Calculated properties

formula	symmetry	functional	result
Pa2SbN2	I4/mmm	DFT (r2SCAN)	site moments (Pa) 0.30 μB; site moments (Sb) -0.05 μB
Zr4TiNi	P4/mcc	DFT (r2SCAN)	electrons per atom (filled shells, Zr 4d) 3.1; band centre from the Fermi level (filled shells, Zr 4d) -1.44 eV; electrons per atom (filled shells, Ti 3d) 3.0; band centre from the Fermi level (filled shells, Ti 3d) -1.06 eV; electrons per atom (filled shells, Ni 3d) 8.8; band centre from the Fermi level (filled shells, Ni 3d) -2.58 eV
Li4OCl2	I4/mmm	DFT (r2SCAN)	electron mass (in the ab plane) 0.54 m_e; electron mass (along c) 0.60 m_e
Ca3Au4Zn2	C2/m	DFT (r2SCAN)	absorption of a small sphere in water (400 to 700 nm) 25 μm²/μm³; absorption of a small sphere in water (700 to 1350 nm) 6.8 μm²/μm³